Computed values

We ran DD-PBE0 on HSE06 geometries on Cu at the Ga position (Cu_{Ga}) in wurtzite GaN (charge +1, spin 3/2, about C3v symmetry, nucleus: Ga with 4 N at 1.93 to 1.97 Å, 3.2 Å from the atom with the most spin, mean of 9 alike) (remark: the isotropic part lacks core polarization) and found that its isotropic hf interaction constant a of ⁶⁹Ga is -21.5 MHz and its b(⁶⁹Ga) (axial hf term, A∥ = a + 2b) is 1.31 MHz.